DFT results

At the HSE06 ΔSCF on r2SCAN+rVV10 geometries level, a C atom (in C3H9OSi; bonded to 3 H and Si; one of 2 alike) of the adsorbed product of the step O-H* + SiMe3(OMe) → O-SiMe2(OMe)* + CH4 on amorphous SiO2 with a surface OH density of 4.1 nm⁻² (0.69 nm⁻² coverage) (remark: not checked against measurements; one small patch, and a learned potential made the glass; the surface is metastable, as it has a lower form; the product may have lower forms) shows a ΔEB(C 1s) relative to C bonded to 3 H and Si in the free SiMe3(OMe) molecule of 0.09 eV.

According to HSE06 ΔSCF on r2SCAN+rVV10 geometries, a C atom (in C6H17HfN2O; bonded to 3 H and N; one of 2 alike) of the adsorbed product of the step O-Hf(NEtMe)3* + H2O → O-Hf(NEtMe)2(OH)* + HNEtMe (earlier: Hf(NEtMe)4 binds at O-H and loses NEtMe as HNEtMe) on amorphous HfO2 with a surface OH density of 6.7 nm⁻² (0.84 nm⁻² coverage) (remark: not checked against measurements; one small patch, and a learned potential made the glass; the product may have lower forms) has a core-level C 1s binding-energy shift relative to C bonded to 3 H and N in gaseous Hf(NEtMe)4, a mean over 4 such atoms of -1.15 eV.